Calculated properties

r2SCAN meta-GGA predicts that B20-structured CoSi(001) / TiN(111) (Ti-terminated) coincidence interface containing interstitial C (1.15 nm² of interface per solute atom, surface cell ratio 6:15, relative rotation 0°, residual TiN strain 1.5% / -2.4%) (remark: not checked against measurements; an idealized interface, with no sites tried inside the TiN; the host has moments that may be an artifact; the interface was relaxed in a higher electronic state) has a ground-state-site segregation energy from an interstitial site in bulk CoSi (negative if energetically favourable) of -4.05 eV.
r2SCAN + Boltzmann transport gives CsCl-type RuAl(110) + 8.0 C/nm² (random deposition, annealed) (2-sample average, 101 Å² lateral cell) (remark: this method missed its lab check on pure metals) a 1 - p (0 for a specular surface) of 0.621, a direction-averaged (ρ − ρ<sub>bulk</sub>)·d per surface of a thick film of 6.77 μΩ cm nm, a one surface's contribution to (ρ − ρ<sub>0</sub>)d in a thick film with current along [001] of 3.08 μΩ cm nm and a one surface's contribution to (ρ − ρ<sub>0</sub>)d in a thick film with current along [1-10] of 10.46 μΩ cm nm.
LAK with a full core hole on r2SCAN geometries predicts that an O atom (neighbours Ga at 1.87 Å (which has 4 O), Zn at 2.09 Å (3 O), In at 2.09 Å (6 O); 3.26 Å from the defect) at an O vacancy (charge 0; the missing O was bonded to 2 Ga and 1 Zn; nearest metals Ga at 2.3 Å, Zn at 2.7 Å, Ga at 3.1 Å, Ga at 3.2 Å and Zn at 3.5 Å) in amorphous InGaZnO<sub>4</sub> (a-InGaZnO<sub>4</sub>) (broadened by 1 eV, energy scale aligned to the experimental peak of ZnO) (remark: not checked against measurements; a learned potential made the glass; includes a lasting rearrangement of the glass) has an O K-edge XAS peak cross-section (1st of 2 peaks) of 1.35 Mb and an O K-edge XAS intensity at the top of peak 2 of 2 (as a cross section) of 0.75 Mb.
r2SCAN meta-GGA predicts that F on O's site next to F on O's site in MgO [Fm-3m] (in its lowest form at each charge) (remark: not checked against measurements) has a relaxation volume of the defect with charge 0 of 15.9 Å^3, a biaxial strain coefficient of the defect formation energy ((001) plane, tensile positive), lowest value over all orientations, charge state 0 of -285 meV/%, a biaxial strain coefficient of the defect formation energy ((001) plane, tensile positive), highest value over all orientations, charge state 0 of -201 meV/%, a dE_f/dε for uniaxial stress ∥ [110] (ε > 0 in tension, q = 0, min. over orientations) of -173 meV/% and a rate of change of the formation energy with uniaxial-stress tensile strain along [110], q = 0, highest value over orientations of -96 meV/%.